{"formula": "dibarium ferrite", "sg": "P1", "xc": "r²SCAN", "magnetic moment [Bohr magnetons per atom]": 0.00}
{"formula": "bismuth(III) selenide", "sg": "Fddd", "xc": "r2SCAN+rVV10", "magnetic moment [Bohr magnetons per atom]": 0.00}
{"formula": "MnHf2TaN5", "sg": "Cmcm", "xc": "r²SCAN", "magnetic moment [Bohr magnetons per atom]": 0.00}
{"formula": "InSn3", "sg": "P6/mmm", "xc": "r2SCAN+rVV10", "magnetic moment [Bohr magnetons per atom]": 0.00}
{"formula": "Fe4CoNiPd2Al8", "sg": "P4/mmm", "xc": "r2SCAN+rVV10", "magnetic moment [Bohr magnetons per atom]": 0.16}
{"formula": "CoIr", "sg": "P-6m2", "xc": "r²SCAN", "magnetic moment [Bohr magnetons per atom]": 1.30}
{"formula": "AuBO2", "sg": "P21/c", "xc": "r²SCAN", "magnetic moment [Bohr magnetons per atom]": 0.00}
{"formula": "VN2O7", "sg": "P1", "xc": "r2SCAN+U+rVV10", "magnetic moment [Bohr magnetons per atom]": 0.00}
{"formula": "AlZr3N5", "sg": "P21/m", "xc": "r²SCAN", "magnetic moment [Bohr magnetons per atom]": 0.00}
{"formula": "Zr3Co2Ni2Sn3", "sg": "I-4m2", "xc": "PBEsol", "remark": "the magnetic order is undecided", "magnetic moment [Bohr magnetons per atom]": 0.00}
{"formula": "Y3O4", "sg": "Fd-3m", "xc": "r²SCAN", "magnetic moment [Bohr magnetons per atom]": 0.05}
{"formula": "cubic perovskite strontium metasilicate", "xc": "r²SCAN", "magnetic moment [Bohr magnetons per atom]": 0.00}
{"formula": "Sc3AlCrN5", "sg": "Cm", "xc": "r²SCAN", "magnetic moment [Bohr magnetons per atom]": 0.01}
{"formula": "CaZnUO5", "sg": "Pnma", "xc": "r²SCAN", "magnetic moment [Bohr magnetons per atom]": 0.00}
{"formula": "Bi4As2S3", "sg": "Pnma", "xc": "HSE06+D3", "magnetic moment [Bohr magnetons per atom]": 0.00}
{"formula": "Li2MnGa", "sg": "F-43m", "xc": "r²SCAN", "magnetic moment [Bohr magnetons per atom]": 1.00}
{"formula": "half-Heusler ZrIrSb", "xc": "r²SCAN", "magnetic moment [Bohr magnetons per atom]": 0.00}
{"formula": "Zn3AlSb3", "sg": "C2/c", "xc": "r2SCAN+rVV10", "magnetic moment [Bohr magnetons per atom]": 0.00}
{"formula": "EuTa2S6", "sg": "P-31m", "xc": "r²SCAN", "magnetic moment [Bohr magnetons per atom]": 0.78}
{"formula": "Cu2CrV3S8", "sg": "R-3m", "xc": "r2SCAN+rVV10", "magnetic moment [Bohr magnetons per atom]": 0.50}
{"formula": "Hf3N4", "sg": "Cmcm", "xc": "r²SCAN", "magnetic moment [Bohr magnetons per atom]": 0.00}
{"formula": "BiSb", "sg": "Pnma", "xc": "r2SCAN+D4", "magnetic moment [Bohr magnetons per atom]": 0.00}
{"formula": "BiAl3O6", "sg": "Pcca", "xc": "r2SCAN+rVV10", "magnetic moment [Bohr magnetons per atom]": 0.00}
{"formula": "Mn3Fe", "sg": "R-3m", "xc": "r²SCAN", "magnetic moment [Bohr magnetons per atom]": 0.00}